- amorphous Ga-Zn oxide (Ga:Zn = 2:1), O atom (bonded to 2 Ga and 1 Zn; 3.23 Å from the defect) at an O vacancy (charge 0; the missing O was bonded to 2 Ga and 1 Zn; nearest metals Zn at 1.5 Å, Ga at 1.6 Å, Ga at 1.8 Å, Ga at 3.1 Å and Ga at 3.3 Å): r²SCAN (remark: not checked against measurements; a learned potential made the glass; with the core hole its sign may differ) initial-state O 1s binding-energy shift (relative to its element's mean in the defect-free film) -0.07 eV, initial-state O 1s binding-energy shift (relative to the same atom without the defect) 0.06 eV